First-principles data

We ran PBEsol (partly with r2SCAN force constants) + T-matrix and Boltzmann transport on a Pd-for-Al substitution in sapphire (Al2O3) (charge +1, no free-carrier scattering, 1e20 defects/cm³, averaged over directions) (remark: the same calculation in r2SCAN missed its lab check on dopants that give free carriers; the defect's scattering is probably a little low) and found that its lattice thermal conductivity κ_L at 200 K is 48.0 W/(m·K), its lattice thermal conductivity κ_L at 400 K is 21.3 W/(m·K) and its lattice thermal conductivity κ_L at 600 K is 14.3 W/(m·K).
When an In atom (bonded to 6 O at 2.06 to 2.43 Å) in amorphous In-Ga oxide (In:Ga = 1:1) (defect-free, quenched sample 2) is calculated with r2SCAN with semicore states (remark: such values missed their lab check, which had only other elements; a learned potential made the glass), the indium-115 quadrupolar coupling C_Q is -216 MHz.
When layered hexagonal (held flat) GaN with Zn on 16.7% of the cation sites and Hf on 16.7% of the cation sites (stress-free, one quasi-random Ga32Zn8Hf8N48 cell) is calculated with r2SCAN+rVV10, the mean Ga charge state from Bader partitioning, positive for electron loss is 1.69 e, the mean Zn charge state from Bader partitioning, positive for electron loss is 1.13 e, the mean Hf charge state from Bader partitioning, positive for electron loss is 2.37 e and the mean N charge state from Bader partitioning, positive for electron loss is -1.71 e.
We ran DD-RSH-CAM on an interstitial P atom in cubic Y2O3 and found that its nearest-neighbor P-O distance (charge state +5) is 1.52 angstrom, its nearest-neighbor P-O distance (charge state +3) is 1.59 angstrom, its nearest-neighbor P-O distance (charge state +1) is 1.63 angstrom, its nearest-neighbor P-O distance (charge state -1) is 1.66 angstrom and its nearest-neighbor P-Y distance (charge state -3) is 2.48 angstrom.
When an O atom (in C9H24HfN3O3; bonded to 2 O) of the adsorbed product of the step O-Hf(NEtMe)3* + O3 → O-Hf(NEtMe)2(NMeCHMe-OOOH)* (earlier: Hf(NEtMe)4 binds at O-H and loses NEtMe as HNEtMe) on α-cristobalite SiO2(101) with 4.9 single silanols per nm² (coverage 0.61 per nm²) is calculated with r2SCAN ΔSCF on r2SCAN+rVV10 geometries (remark: not checked against measurements; the product may have lower forms), the initial-state part of the O 1s shift (relative to O bonded to 2 O in gaseous O3) is -4.42 eV.
When methoxo(methyl)bis(methylcyclopentadienyl)hafnium adsorbed on a full inhibitor layer of (dimethylamino)trimethylsilane (bound by SiMe3(NMe2) + H* → SiC3H9* + C2H7N; 2.5 per nm²) on amorphous HfO2 with 6.7 OH per 100 Å² of surface (1.19 nm² cell, gas at 10 Pa) is calculated with transition-state theory on optB88-vdW//r2SCAN+rVV10 (remark: not checked against measurements; one patch of a glass that a learned potential made; with estimated vibrations), the log10 of the equilibrium fractional coverage by the intact molecule at 250 °C, ignoring reactions is -5.3.
When gaseous SiF2(OSiMe3) (name: difluoro(trimethylsiloxo)silicon) is calculated with PBE0-D3(BJ)//ωB97X-D3(BJ) (remark: not checked against measurements), the IP_vert is 9.17 eV, the adiabatic ionization potential with rearrangement of the cation is 5.98 eV, the EA_v is 1.01 eV, the adiabatic electron affinity is 1.93 eV and the VDE of the anion is 2.96 eV.
We ran HSE06 + transition-state theory with a kT/h prefactor on a Si dangling bond (backed by two Si and one Ge, a model of the Pb1 centre) near the interface of SiO2 layer on Si0.75Ge0.25(001) strained to match silicon in-plane (1.0 Å into the Si0.75Ge0.25 from interface 1, total charge +1, reaction: Si-H + H on an anion → bare Si + H2) (remark: one path at one site in one model; the H2 is bound to the site; the reactants have a lower arrangement; this method missed its lab check) and found that its log10 of the forward rate constant (s⁻¹) from the ZPE-corrected barrier at 125 °C is 10.4 and its log10 of the forward rate constant (s⁻¹) from the ZPE-corrected barrier at 400 °C is 11.7.
We ran CCSD(T)//ωB97X-D3(BJ) on the gas-phase dissociative electron attachment e⁻ + SeMe(iPr) → Se(iPr)⁻ + CH3 (remark: not checked against measurements) and found that its thermochemical onset at 0 K is 0.75 eV.
When Co at a substitutional site in Si-I (charge -2, spin 3/2, about Td symmetry, nucleus: Si with 4 Si at 2.35 to 2.36 Å, 3.84 Å from the atom with the most spin, mean of 12 alike) is calculated with HSE06 (remark: sensitive to the k-mesh; rough, as it's sensitive to the k-mesh; the isotropic part lacks core polarization), the eigenvalue of A(²⁹Si) closest to zero is -4.25 MHz, the ²⁹Si principal hyperfine coupling constant (intermediate in magnitude) is -4.26 MHz and the ²⁹Si A-tensor eigenvalue of greatest magnitude is -5.96 MHz.
When the third transition state in the aqueous cleavage of the Si-O bond of Si(CH2Cl)(OH)2-OSiH3 (a cluster model of a low-k film or a silane's monolayer) by HF with H3O⁺ (3 further explicit waters, etchant at 1 mol/L, its parts already together, associative path; at this point: H transfer) is calculated with B3LYP-D4/C-PCM, the Si–O(leaving group) distance is 1.913 angstrom and the magnitude of the imaginary frequency ν‡ is 454 1/cm.
We ran PBEsol on perovskite BaTiO3 with 1 Ba for Ti and 1 O vacancy in 8 formula units (lowest arrangement found, stress-free, space group Cm, pseudocubic axes a ≤ b ≤ c) (remark: the same calculation in r2SCAN+rVV10 missed its lab check; the cell is polar, so this may be a frozen ferroelectric's response) and found that its soft TO mode frequency for E ∥ a is 61 1/cm, its polar soft-mode frequency ω_SM along b is 61 1/cm, its ω_soft (E ∥ c) is 61 1/cm, its soft-mode fraction of the ionic dielectric constant along a is 0.13, its soft-mode share of the b-axis lattice permittivity is 0.13 and its fraction of the c-axis ionic permittivity due to the soft mode is 0.11.
We ran r2SCAN on an In atom (with a share of the trapped electrons; neighbours O at 2.10, 2.12, 2.18 and 2.34 Å; nearest metal In at 2.93 Å; 1.58 Å from the defect) at an O vacancy holding one H (charge -1; as H on metal; the missing O was bonded to 2 In, 1 Ga and 1 Zn; nearest metals In at 1.6 Å, In at 2.0 Å, Zn at 2.2 Å, Ga at 3.3 Å and Ga at 3.4 Å) in amorphous InGaZnO4 (remark: a learned potential made the glass; metals trap two of the electrons, and in HSE06 such forms are almost never as stable as charge +1) and found that its gain ΔN_s in sphere-integrated s-state occupation, referenced to the same atom in the defect-free system is 0.07.
We ran rev-vdW-DF2//r2SCAN+rVV10 on initially clean β-Si3N4(10-10) with 1.5 N/nm² replaced by Cl (3 Cl per N) (1.32 nm² cell) (remark: a rebuilt layer, which a real surface needn't reach) and found that its change in the vacuum level from the unmodified surface, with potentials aligned deep in the slab is -0.10 eV.
When Hf on W's site beside an adatom of H in free-standing monolayer 2H-WS2 is calculated with rev-vdW-DF2 (remark: the same atoms are lower as another defect; such values missed their lab check), the ε(−1/0) − E_v is 0.63 eV, the E_c − ε(−1/0) is 1.24 eV and the position of the 0/-1 defect transition level relative to E_vac is -5.30 eV.
When the reaction Hf(MeCp)2Me(OMe) → Hf(MeCp)2(OMe)* + Me* (Hf(MeCp)2Me(OMe) = methoxo(methyl)bis(methylcyclopentadienyl)hafnium) on bare copper(111) (1.48 nm² cell) is calculated with optB88-vdW//r2SCAN+rVV10 (remark: r2SCAN+rVV10 missed its lab check on barriers; from a constrained structure, not a true saddle), the activation barrier from the adsorbed state is 0.67 eV and the transition-state energy relative to the separated reactants is -0.40 eV.